Calculated properties

Q: What does r2SCAN+rVV10 give for monoclinic BaLaCl$_4$ (C2/c, no. 15)?
A: The reflectance (450 nm) is 12 %, the reflectance (550 nm) is 16 %, the reflectance (633 nm) is 19 % and the reflectance (650 nm) is 19 %.

Q: What does r2SCAN+U give for monoclinic Cs$_2$U$_3$(HPO$_3$)$_4$(PO$_4$)$_2$ (C2/m, no. 12)?
A: The mean Bader charge (Cs) is 0.92 e, the mean Bader charge (U) is 2.80 e, the mean Bader charge (H) is -0.59 e, the mean Bader charge (P) is 3.74 e and the mean Bader charge (O) is -1.52 e.

Task: estimate the r2SCAN meta-GGA result for hexagonal TiNiAl (P-62m, no. 189).
Answer: absorption of a small sphere in water (400 to 700 nm) 13 μm²/μm³ and absorption of a small sphere in water (700 to 1350 nm) 3.3 μm²/μm³

Task: estimate the r2SCAN meta-GGA result for orthorhombic La$_2$Mg$_4$RhPd (Amm2, no. 38).
Answer: electrons per atom (filled shells, La 5d) 2.6, band centre from the Fermi level (filled shells, La 5d) -1.83 eV, electrons per atom (filled shells, La 4f) 0.2, band centre from the Fermi level (filled shells, La 4f) -1.51 eV, electrons per atom (filled shells, Rh 4d) 8.7 and band centre from the Fermi level (filled shells, Rh 4d) -2.25 eV